First-principles data

hydroxylated monoclinic HfO2(-111), with 2.3 terminal OH and 2.3 bridging OH per nm², surface Hf atom (bonded to 6 O, and to N of the adsorbate; 1.5 Å below the adsorbate-free surface's top heavy atom) beside the adsorbed product of the step O-H* + O-Hf(NEt2)3* → (O)2Hf(NEt2)2* + HNEt2 (earlier: Hf(NEt2)4 binds at O-H and loses NEt2 as HNEt2), coverage 0.76 per nm²; r²SCAN+rVV10 (remark: the product may have lower forms); shortest Hf–O bond length 2.03 Å; Hf-O bond length (max) 2.20 Å; length of the Hf-N bond to the adsorbed species 2.33 Å